Crystal; Symmetry; Case; Method; Result
Ti2Sc8KCsB16O4; P2/m, No. 10; -; r2SCAN+rVV10; "crystallographic density Dx 4.14 g cm⁻³; energy relative to competing phases 75 meV atom⁻¹; crystal binding energy relative to isolated atoms 6.34 eV atom⁻¹; density of states at the Fermi level 0.18 per eV per atom"
K2S11; C2, No. 5; -; r2SCAN+rVV10; "crystallographic density Dx 2.08 g cm⁻³; energy relative to competing phases 50 meV atom⁻¹; crystal binding energy relative to isolated atoms 3.08 eV atom⁻¹"
Nb9Cr3S16; P21, No. 4; (010)-oriented surface; r²SCAN; r2SCAN-calculated energy of nondissociative adsorption of CH4 -0.49 eV
MnGa3Nb11WO36; P1; -; r2SCANh; average volume per atom 12 A^3/atom
NaV6O15; P-1; -; r²SCAN; average volume per atom 12 A^3/atom
Na3KB3C21; Cm, No. 8; -; r²SCAN; average volume per atom 11 A^3/atom
Co3Ge; Cmcm, No. 63; -; r²SCAN; "largest atomic magnetic moment 1.98 Bohr magnetons; magnetization 1.08 T; abs((N_↑ − N_↓)/(N_↑ + N_↓)) at EF 33 %; energy by which FM order is favored over the best competing order 40 meV per magnetic atom"
Ni5B3; I4/mcm, No. 140; (101)-oriented surface, non-spin-polarized; r²SCAN; WF 5.1 eV